First-principles data

At the the Boltzmann equation for a metal (r2SCAN, scaled by Ziman's formula, with PBEsol's spin-orbit correction) level, Hf6C in P-31m shows a r2SCAN Ziman electron-phonon resistivity at 77 K, SOC-corrected where applicable of 11.69 μΩ-cm. According to r2SCAN meta-GGA, CaAgF4 in I4/mcm has a modulus of rigidity of 35 GPa and a Young's modulus of elasticity of 92 GPa. According to r2SCAN+rVV10, a (21-31)-oriented surface of HoAu3Al7 in R-3c has an E_surf of 1.54 J/m^2. According to r2SCAN meta-GGA, Ba2Al3Ge in Pmm2 has a calculated density of 3.93 g/cm³, a signed distance to the hull of all other phases (positive above) of 28 meV per atom, a cohesive energy of the solid of 3.55 eV atom⁻¹ and a D(EF) of 0.49 per eV per atom. At the G0W0 with spin-orbit coupling level, SrSb2O(BO3)2 in P6_3/m shows a calculated Eg of 4.79 eV. At the r2SCAN+rVV10 level, a (2 1 0)-oriented surface of Ti4MoTe4 in I4/m shows a work function of 3.83 eV. At the r2SCAN+rVV10 level, AlPSe2S2 in P1 (no spin) shows a calculated smallest valence-to-conduction band separation at the same k-point of 2.38 eV. According to HSE06 hybrid DFT, AgI4 in P1 has a calculated Eg of 1.70 eV. According to r2SCAN meta-GGA, ZnIn2SnO6 in R3 has a r2SCAN phonon thermal conductivity in the a direction at room temperature from Boltzmann transport theory of 7.10 W/m·K, a phonon thermal conductivity along b at room temperature from r²SCAN Boltzmann transport calculations of 7.10 W/m·K, a lattice thermal conductivity κL in the c direction at room temperature from the phonon BTE with the r2SCAN functional of 6.77 W/m·K, a Λ at κ_cum/κL = 0.5 (r2SCAN phonon BTE, 300 K) of 58.3 nm, an isotopically pure average lattice thermal conductivity at room temperature (r2SCAN, BTE) of 7.04 W/m·K and a four-phonon (4ph) share of scattering among the phonons responsible for heat transport at room temperature from the Peierls–Boltzmann equation in r2SCAN of 8.2 %. At the Boltzmann equation in r2SCAN, with Nd's mass set to 40 level, Ca2NdNbO6 in Pc (temperature: 300, mass of: Nd, mass: 40.0) shows a Tr(κph)/3 at room temperature from the phonon Boltzmann equation at the r2SCAN level, with one atomic species assigned a different mass of 2.10 W/m·K, a maximum directional κL at room temperature from the r2SCAN phonon Boltzmann transport equation with one element's mass modified of 2.17 W/m·K, a κ_lat along the lowest-conductivity axis (T = 300 K, BTE, r²SCAN, mass of one atomic species changed) of 1.99 W/m·K, a ratio of maximum to minimum directional lattice thermal conductivity at room temperature from the Boltzmann transport equation with r2SCAN and an altered atomic mass for one element of 1.09, an isotopically pure average lattice thermal conductivity at room temperature (r2SCAN, BTE, one element's mass changed) of 2.10 W/m·K and a mean fractional linewidth ⟨Γ/ω⟩ at room temperature from the phonon BTE (r2SCAN, one element assigned a different mass) of 4.97 %. At the r2SCAN meta-GGA level, a (4 0 1)-oriented surface of BaRhCd in C2/m shows an E_surf of 0.56 J/m^2. At the r2SCAN meta-GGA level, orthorhombic ZnGeN2 in Pna21 shows a maximum directional lattice thermal conductivity at room temperature from the Boltzmann transport equation with r2SCAN of 66.30 W/m·K. According to r2SCAN+rVV10, ZnHfN2 in P3m1 has a total magnetic moment per atom of 0.00 Bohr magnetons per atom. According to r2SCAN meta-GGA, the (101) surface of Sc2Hf3N4 in C2/m has a work function of 2.88 eV. At the r2SCAN meta-GGA level, InSi3C3N in Pm shows a calculated density of 4.56 g/cm³, a signed distance to the hull of all other phases (positive above) of 227 meV per atom and a cohesive energy of the solid of 5.72 eV atom⁻¹. At the r2SCAN meta-GGA level, Mg2CdZn2Se5 in Imm2 shows a volume of 25.3 Å3/atom.